DFT results

Within r2SCAN+rVV10, a short-circuited TiN(111)/HfO<sub>2</sub>(001)/TiN(111) capacitor with a polar Pca2_1 film and Ti-terminated electrodes (8 cation planes thick, rock-salt TiN strained to fit the film, abrupt single-domain model, polarization counted from cubic fluorite, with 1/2 F added for each outermost cation at its top interface, polarized away from the top interface, at the interface that the polarization points away from) (remark: not checked against measurements) is found to have a N<sub>contacts</sub>/A for Hf(film)–Ti(electrode) of 24.2 per nm², a shortest Hf(film)–Ti(electrode) distance of 3.07 Å and a mean contact distance between the film's hafnium and the electrode's titanium atoms of 3.44 Å.